| Formula | System | Functional | Remark | Activation energy E_a for diffusion of the defect with charge +2 between 100 and 400 °C [eV] | Common logarithm of the pre-exponential diffusion constant D₀ in cm² s⁻¹, charge state +2, 100 to 400 °C |
|---|---|---|---|---|---|
| V_O defect in amorphous InGaZnO4 with a low density of 4.75 g/cm³ | 168-atom supercell, sample 1 | DD-PBE0 + transition-state theory with r²SCAN prefactors | a learned potential made the glass; not checked against measurements | 1.59 | -1.6 |